| Crystal | System | Theory | Remark | Result |
|---|---|---|---|---|
| a-InGaZnO$_{4}$ cooled at a rate of 3 × 10¹² K/s | O atom (neighbours Ga at 1.84 Å (which has 4 O), Ga at 1.86 Å (4 O), Zn at 2.07 Å (5 O); H at 2.27 Å; 2.27 Å from the defect) at interstitial H (charge -1; as H on metal; nearest metals In at 1.8 Å, Ga at 1.9 Å, Ga at 2.5 Å, Ga at 2.8 Å and In at 3.8 Å) | r2SCAN ΔSCF | not checked against measurements; a learned potential made the glass; usually not the lowest form at this charge; includes a lasting rearrangement of the glass; without the cell's charged background, about 0.2 eV higher per unit of positive charge | O 1s binding energy relative to the average for oxygen in the defect-free film -0.09 eV |
| α-cristobalite SiO2(101) with 4.9 single silanols per nm² | O atom (in Cl3HHfLaO2; bonded to H and La; accepting an H bond from O) of the adsorbed product of the step La-O-H* + HfCl4 → La-O-HfCl3* + HCl (earlier: LaCp3 binds at O-H and loses Cp as CpH, then H2O replaces the grafted group's Cp with OH, releasing CpH (twice)), coverage 0.61 per nm² | r2SCAN ΔSCF on r2SCAN+rVV10 geometries | not checked against measurements; the product may have lower forms | ΔE$_{B}$(O 1s) relative to O bound to 2 H in H$_{2}$O(g) -3.52 eV; O 1s CLS in the initial-state approximation, relative to O bonded to 2 H in an isolated H$_{2}$O molecule -0.89 eV; O 1s BE shift due to final-state effects, referenced to O with 2 bonded H neighbors in H$_{2}$O vapor -2.63 eV |
| amorphous HfO2 with 6.7 OH per nm² | O atom (in C5HF6O2; bonded to C, and to Hf of the surface) of reacted hexafluoroacetylacetone (enol) (split into C5HF6O2 (on Hf) and H (on O)), coverage 0.84 per nm² | r2SCAN ΔSCF on r2SCAN+rVV10 geometries | not checked against measurements; one small patch, and a learned potential made the glass; other products may be lower | core-level O 1s binding-energy shift (relative to O bonded to C in gaseous Hhfac) -2.49 eV; initial-state part of the O 1s shift (relative to O bonded to C in gaseous Hhfac) -1.20 eV; final-state (screening) part of the O 1s shift (relative to O bonded to C in gaseous Hhfac) -1.29 eV |
| Al2O3 on GaN(0001) | O atom (bonded to 3 Al at 1.72 to 1.89 Å; 3.7 Å from the defect's centre; 2.9 Å into the amorphous Al2O3 from the interface at the Ga face (0001) of GaN) at an O vacancy (charge 0; 2.7 Å into the amorphous Al2O3 from the interface at the Ga face (0001) of GaN) in a stack | HSE06 ΔSCF | atoms' shifts narrowly missed their lab check; one small model of the interface; the glass has partly ordered | O 1s XPS peak shift toward higher binding energy from the average position inside the amorphous Al$_{2}$O$_{3}$ before the defect is introduced -0.68 eV |